Simulation summary

cubic Cs2ScGaBr6 [Fm-3m] by r²SCAN+rVV10 with independent particles and HSE06's gap, at long wavelengths => zero-frequency birefringence at the independent-particle level 0.000, static refractive index in the independent-particle approximation 1.95
triclinic Tc4O11F6 [P-1] by r²SCAN+rVV10 with independent particles and HSE06's gap, at long wavelengths => zero-frequency birefringence at the independent-particle level 0.306, static refractive index in the independent-particle approximation 2.20
K3Au3BiSb [R3m] by r²SCAN+rVV10 with independent particles and r²SCAN+rVV10's gap, at long wavelengths => zero-frequency birefringence at the independent-particle level 0.066, static refractive index in the independent-particle approximation 3.52
orthorhombic Cs2Sr(N3)4 [Cmcm] by r²SCAN with independent particles and HSE06's gap, at long wavelengths => zero-frequency birefringence at the independent-particle level 0.396, static refractive index in the independent-particle approximation 1.79